Formula & Case & Theory & Remark & Result \\
\hline
N vacancy with added O near the Si$_3$N$_4$/Si(001) interface & distance from interface 1 into the amorphous Si$_3$N$_4$: 0.3 Å & HISS & one site in one model; a nearby site is lower; a lower state of another sort isn't counted; the defect moves or rebonds away from this site; includes a wider rearrangement of the stack; its depth differs with its charge; not checked against measurements & binding energy (positive if bound) relative to a free O atom (charge +1 before and after) 11.04 eV; binding energy (positive if bound) relative to a free O atom (Fermi level at the VBM of Si) 11.04 eV \\
As vacancy with extra O near the As-terminated GaAs(001)/Al$_2$O$_3$ interface & 0.7 Å deep in GaAs, interface 1, top As-terminated GaAs(001)/Al$_2$O$_3$ interface & HSE06 & one site in one model; the defect moves or rebonds away from this site; includes a wider rearrangement of the stack; not checked against measurements & binding energy (positive if bound) relative to a free O atom (charge +1 before and after) 8.36 eV; binding energy (positive if bound) relative to a free O atom (charge 0 before and after) 7.51 eV; binding energy (positive if bound) relative to a free O atom (Fermi level at the VBM of GaAs) 8.35 eV \\
a C dangling bond (backed by three C, a C on a Si site of the top layer) with added O near the interface of SiO2 on the polar faces of 4H-SiC (model 4) & 1.1 Å into the 4H-SiC from interface 1, the Si face, (0001), of 4H-SiC against SiO2 & r2SCAN & one site in one model; the site was built around H, so may be tight; a lower structure may be missing; the defect moves or rebonds away from this site; not checked against measurements & binding energy (positive if bound) relative to a free O atom (charge 0 before and after) 4.67 eV; binding energy (positive if bound) relative to a free O atom (Fermi level at mid-gap of 4H-SiC) 4.67 eV \\
a Si dangling bond (backed by three N) with added O near the interface of Si3N4 on the polar faces of Al0.25Ga0.75N & 1.0 Å into the amorphous Si3N4 from interface 2, the N face, (000-1), of Al0.25Ga0.75N against Si3N4 & r2SCAN & one site in one model; the site was built around H, so may be tight; a lower structure may be missing; the passivant also bonds to other atoms; not checked against measurements & binding energy (positive if bound) relative to a free O atom (charge 0 before and after) 5.81 eV; binding energy (positive if bound) relative to a free O atom (charge -1 before and after) 8.12 eV; binding energy (positive if bound) relative to a free O atom (Fermi level at mid-gap of Al0.25Ga0.75N) 5.55 eV; binding energy (positive if bound) relative to a free O atom (Fermi level at the CBM of Al0.25Ga0.75N) 8.09 eV \\
nitrogen vacancy with added oxygen near the interface of pseudomorphic Al$_{0.25}$Ga$_{0.75}$N on GaN(0001) & 1.0 Å into the Al0.25Ga0.75N from interface 1, the Ga face, (0001), of GaN against Al0.25Ga0.75N & r2SCAN & one site in one model; not checked against measurements & binding energy (positive if bound) relative to a free O atom (charge +1 before and after) 8.19 eV; binding energy (positive if bound) relative to a free O atom (Fermi level at the VBM of GaN) 8.19 eV; binding energy (positive if bound) relative to a free O atom (Fermi level at mid-gap of GaN) 8.19 eV; binding energy (positive if bound) relative to a free O atom (Fermi level at the CBM of GaN) 8.19 eV \\